Simulation summary

Compound & Space group & System & Functional & Result \\
\hline
titanium diselenide & P6$_3$mc, no. 186 & -0.8% biaxial strain in the (0001) plane & rev-vdW-DF2 & DOS within ~0.2 eV of E$_F$ 0.348 states/eV per atom; strain energy 1.032 meV atom⁻¹; average in-plane stress (σ$_{xx}$ + σ$_{yy}$)/2 (tensile > 0) -0.901 GPa \\
Ni$_5$CdP & P4/mmm, no. 123 & - & OFR2 & DOS within ~0.2 eV of E$_F$ 0.886 states/eV per atom \\
Mn$_3$CuAl$_4$ & Pmmm, no. 47 & +2.4% biaxial strain in the (001) plane, other dimensions held & GGA-PBEsol & DOS within ~0.2 eV of E$_F$ 0.856 states/eV per atom; spin polarization near the Fermi level -38.37 %; maximum local spin moment 2.074 μB; strain energy 14.73 meV atom⁻¹; average in-plane stress (σ$_{xx}$ + σ$_{yy}$)/2 (tensile > 0) 6.922 GPa \\
Ta$_3$V$_2$Ni & Cmmm, no. 65 & - & vdW-DF & DOS within ~0.2 eV of E$_F$ 1.146 states/eV per atom \\
TaZn$_7$ & Fm$\bar{3}$m, no. 225 & +1.5% uniaxial strain along [111] & SCAN & DOS within ~0.2 eV of E$_F$ 0.247 states/eV per atom \\
SrIn4As2 & C2/m & - & WC & DOS within ~0.2 eV of E$_F$ 0.385 states/eV per atom \\
RuSi2 & P4/mmm & - & GGA-PBEsol & DOS within ~0.2 eV of E$_F$ 0.272 states/eV per atom; Fermi-surface average of v$_F$ 4.151 10⁵ m/s; modulus of rigidity (Hill average) 100.9 GPa; E$_{Hill}$ 256.9 GPa; elastic stiffness coefficient c$_{11}$ 345.6 GPa; elastic stiffness coefficient c$_{12}$ 76.69 GPa \\
ZrNiSi$_3$ & P2/m, no. 10 & - & r2SCAN meta-GGA & DOS within ~0.2 eV of E$_F$ 0.184 states/eV per atom \\